DFT results

ωB97X-D3(BJ) predicts that the gas-phase oxidative addition Ir(hfac)(CO)2 + CH3CH2I → Ir(C2H5)(hfac)I(CO)2 (hfac: hexafluoroacetylacetonate) (remark: the path may end in a higher isomer of the product) has a Hirshfeld charge of the iridium atom in the product of 0.27 e.